Computed values

Formula, Theory, Remark, Topmost occupied level with respect to the bulk VBM [eV], Lowest unoccupied level measured from the bulk CBM [eV]
the (112)[1-10] symmetric tilt grain boundary in rutile TiO2, DFT (PBEsol), "from thin grains and few k-points, so it can be tenths of an eV off; may depend on the cell's size", -0.09, 0.12
the Σ11 (332)[1-10] symmetric tilt grain boundary in diamond-cubic C, r2SCAN meta-GGA, "from thin grains and few k-points, so it can be tenths of an eV off", -0.22, -0.18
Σ59 (7-13)[11-2] symmetric tilt grain boundary in diamond-cubic Si, DFT (PBEsol), "from thin grains and few k-points, so it can be tenths of an eV off", -0.01, 0.20
the (-113) twin boundary in monoclinic HfO2, r2SCAN meta-GGA, "from thin grains and few k-points, so it can be tenths of an eV off; may depend on the cell's size", 0.25, 0.11